{"formula": "GeO8SrV2 (1 1 0)", "sg": "C2/m, no. 12", "case": "slab thickness = 9.2 Å", "xc": "HSE", "calculated E_g^dir [eV]": 4.370}
{"formula": "ordered Sn0.5Ge0.5Se2", "sg": "C2/c, no. 15", "case": "2D form, 2 ML", "xc": "r²SCAN+D3(BJ)", "calculated E_g^dir [eV]": 0.652}
{"formula": "mercury(II) selenide (1 0 0)", "sg": "Pmn2_1, no. 31", "case": "slab thickness = 9.8 Å", "xc": "HSE", "calculated E_g^dir [eV]": 0.791, "experiment": "bulk HgSe (F-43m): band gap 0.0 eV (zero-gap material)"}
{"formula": "cadmium monoxide", "case": "(101)-oriented slab, ca. 10 Å thick", "xc": "HSE", "calculated E_g^dir [eV]": 2.165}